reaction CCHCH2CHC* + O* → CCHCHCHC* + OH* on the Pt(111) surface | RPBE//rev-vdW-DF2 | activation energy Ea (reference: reactants adsorbed separately): 1.35 eV